First-principles data

compound & case & theory & Ge–N distance for the bond formed in the reaction, in the product [Å] \\
\hline
Ge(100) (2×1) surface with two H per dimer, one on each dimer atom & reaction Ge-H* + SiH3(NiPr2) → Ge-NiPr2* + SiH4 (ligand's swap with surface hydrogen), 1.28 nm² supercell & r2SCAN+rVV10 & 1.88 \\